| crystal | theory | remark | adsorption energy at the most stable site, relative to the isolated atom (positive = bound) [eV] | energy of the most strongly bound site measured from the adatom state on the pristine sheet [eV] |
|---|---|---|---|---|
| one Zr atom on free-standing monolayer 1H-MoSe2 with O in place of one Se of the upper face | RPBE on r2SCAN+rVV10 geometries | the same calculation in r2SCAN+rVV10 missed its lab check; a lower state that displaces an atom of the sheet isn't counted | 3.43 | -1.55 |